Simulation summary

crystal  space group  system  functional  remark  result
rutile GeO2  P42/mnm  Mo on Ge's site, charge 0, spin 1, about D2h symmetry, nucleus: Ge with 6 O at 1.86 to 1.91 Å, 3.47 Å from the atom with the most spin, mean of 4 alike  HSE06  -  quadrupole coupling eQVzz/h of ⁷³Ge 18.8 MHz; field-gradient asymmetry η 0.57; net spin on the atom (in its Voronoi cell) 0.005 electrons; net s spin on the atom (in its PAW sphere) 0.004 electrons; net p spin on the atom (in its PAW sphere) 0.003 electrons; net d spin on the atom (in its PAW sphere) 0.001 electrons
monoclinic O2Zr  P21/c  Ge_Zr-La_Zr associate, charge 0, spin 1/2, about C1 symmetry, nucleus: Ge with 6 O at 1.87 to 2.03 Å, part of the defect, 2.92 Å from the atom with the most spin  DD-PBE0 on HSE06 geometries  a lower, rearranged state exists  quadrupole coupling eQVzz/h of ⁷³Ge 5.68 MHz; net spin on the atom (in its Voronoi cell) -0.004 electrons
α-Al2O3  R-3c  Ge on Al's site next to Y on Al's site, charge 0, spin 1/2, about C3 symmetry, nucleus: Ge with 6 O at 1.98 to 2.12 Å, part of the defect and with the most spin  r²SCAN on HSE06 geometries  this charge is never the stable one  quadrupole coupling eQVzz/h of ⁷³Ge -7.87 MHz; net spin on the atom (in its Voronoi cell) 0.389 electrons
GaN  -  Cd_Ga-Ge_Ga associate, charge +1, spin 1/2, about C1 symmetry, nucleus: Ge with 4 N at 1.83 to 1.89 Å, part of the defect, 3.92 Å from the atom with the most spin  HSE06  -  quadrupole coupling eQVzz/h of ⁷³Ge 14.4 MHz; field-gradient asymmetry η 0.79; net spin on the atom (in its Voronoi cell) -0.001 electrons; net p spin on the atom (in its PAW sphere) -0.001 electrons
hexagonal La2O3  P-3m1  Ge on La's site next to Si on La's site, charge +1, spin 1/2, about C1 symmetry, nucleus: Ge with 3 O at 1.80 to 1.87 Å, part of the defect and with the most spin  r²SCAN on HSE06 geometries  this charge is never the stable one  quadrupole coupling eQVzz/h of ⁷³Ge -26.7 MHz; net spin on the atom (in its Voronoi cell) 0.480 electrons
alpha-quartz O2Si  P3221  Ge_Si-Cu_i associate, charge 0, spin 1/2, about C1 symmetry, nucleus: Ge with 4 O at 1.76 to 2.09 Å and 1 Cu at 2.33 Å, part of the defect, 2.33 Å from the atom with the most spin  HSE06  this charge is never the stable one  quadrupole coupling eQVzz/h of ⁷³Ge 42.1 MHz; field-gradient asymmetry η 0.37; net spin on the atom (in its Voronoi cell) 0.261 electrons; net s spin on the atom (in its PAW sphere) 0.122 electrons; net p spin on the atom (in its PAW sphere) 0.082 electrons; net d spin on the atom (in its PAW sphere) 0.008 electrons